Calculated properties

1. HfZrN2O [Cm]: r2SCAN meta-GGA computed smallest direct gap 2.429 eV
2. příbramite (CuSbSe2) [Pnma], +3% biaxial strain in the (001) plane, other dimensions held: HSE06 hybrid DFT computed smallest direct gap 1.097 eV
3. ordered Cd0.5Hg0.5S0.5Se0.5 [No. 160], under 4 GPa: HSE06 hybrid DFT computed smallest direct gap 0.849 eV
4. NaPF4 [R-3m]: HSE06@PBE computed smallest direct gap 4.589 eV
5. ordered PbSr0.5Ca0.5Ti2O6 [No. 139], in the Ba2SrCaTi4O12 lattice: PBE0 computed smallest direct gap 4.104 eV
6. MoCrO6, two-dimensional crystal, -0.5% equibiaxial in-plane strain: rSCAN computed smallest direct gap 1.653 eV
7. ordered WS1.25Se0.75 [No. 6], Pm chemical order, 25% hetero-pairs: GW (G0W0@PBE) computed smallest direct gap 1.675 eV
8. ordered Mg0.5Hg0.5S [No. 160], +3% (0001) biaxial strain, out-of-plane dimension fixed: HSE06@PBE computed smallest direct gap 1.515 eV
9. GeSiO4 [Cmmm], -1% biaxial strain in the (001) plane: HSE06@PBE computed smallest direct gap 5.202 eV
10. Zr2PbBaO6 [No. 123], biaxial ε∥ = +1%, (001) plane: revPBE computed smallest direct gap 3.395 eV
11. ZnCa3O4 [No. 123], in the Ca3CdO4 lattice: DFT (PBEsol) computed smallest direct gap 2.361 eV
12. AlB2P3 [No. 63]: r²SCAN+rVV10 computed smallest direct gap 0.966 eV
13. ordered In0.5Sc0.25Al0.25N [No. 160]: PW91 computed smallest direct gap 1.692 eV
14. Mo3Se5Te, two-dimensional crystal: vdW-DF-cx computed smallest direct gap 1.362 eV
15. TlGeI3 [No. 160], in the CsGeI3 lattice: GW (G0W0@PBE) computed smallest direct gap 1.311 eV
16. ordered MgS0.25Se0.75 [No. 6], -2.4% strain applied along the [001] axis: HSE06@PBE computed smallest direct gap 3.693 eV